Compound; Space group; Functional; net magnetization [Bohr magnetons per atom]
orthorhombic LaZr4SbN2; Cmcm, #63; DFT-r2SCAN; 0.00
trigonal ordered Hg0.125Zn0.875S; P3m1, #156; r²SCAN+rVV10; 0.00
orthorhombic Al3PSe3; Cmc21, #36; DFT-r2SCAN; 0.00
TiWRe2; Fm-3m; DFT-PBEsol; 0.00